* Ga2InBAs4 (Pm), Ge substituting for Ga (site 1 of 2), 1 in 8: DFT-LDA (remark: doubtful: it includes the strain energy of another functional's geometry) substitution energy 1.08 eV
* rhombohedral ordered Si₀.₅Ge₀.₅ (R3̄m, no. 166), As incorporated on the Ge sublattice (As_Ge) (next to 4 Ge), 1 of 16 replaced: PET-OMAD-S (machine-learned potential) substitution energy 0.41 eV
* tetragonal BiMgLi₂ (P4/mmm, no. 123), Pb incorporated on the Bi sublattice (Pb_Bi), 1 of 8 replaced: DFT (PBE) substitution energy 0.68 eV
* tetragonal AlRu₂Ta (P4/mmm, no. 123), Ag incorporated on the Ru sublattice (Ag_Ru), 1 of 16 replaced: PET-MAD-S 1.6 (machine-learned potential) substitution energy 2.40 eV
* diamond (carbon), substitutional P impurity (P_C), 1 of 54 replaced: PET-OMat-S (machine-learned potential) substitution energy 2.63 eV
* Ag5Zn8 (I-43m), Mg substituting for Zn (12-fold site), 1 in 16: PET-MAD-S 1.6 (machine-learned potential) substitution energy -0.33 eV
* beta-indium monoselenide, S incorporated on the Se sublattice (S_Se), 1 of 16 replaced: PBE+D3(BJ) substitution energy -0.22 eV
* tetragonal ordered Mg₀.₂₅Zn₀.₇₅O (I4̄2m, no. 121), In incorporated on the Zn sublattice (In_Zn) (site 2 of 2), 1 of 12 replaced: SevenNet-l3i5+D3(BJ) (machine-learned potential) substitution energy 0.59 eV